Formula & Case & Functional & Magnetic moment per atom [Bohr magnetons per atom] \\
\hline
Fe4 Ge2 Lu1 & (100)-oriented film, approximately 10 Å thick, with Si on the outermost Ge sites & DFT (PBEsol) & 0.64 \\